Crystal; Space group; Case; Functional; Remark; Result
tetragonal CuSr₂O₂Br₂; I4/mmm, tetragonal; neutral v_Cu, 35-atom host supercell, chemical potentials taken from the elemental phases; PBE+D4; doubtful: it includes the strain energy of another functional's geometry; E_f 0.96 eV
hexagonal boron nitride; P6̄m2, hexagonal; atomically thin sheet, number of layers: 2; rVV10; -; cleavage energy 0.47 J/m2
hexagonal diamond Si; P63/mmc; (0001) surface, 9.5 Å film, hydrogen-capped; PBEsol; -; electron affinity (EA) 3.82 eV
trigonal SnSi₂CGe₂; P3m1, trigonal; neutral Sn_Ge (next to 4 Si), 24-atom supercell; r2SCAN; -; "average outward displacement of the defect's nearest neighbors 0.113 Å; maximum host-atom displacement Δr_max 0.199 Å"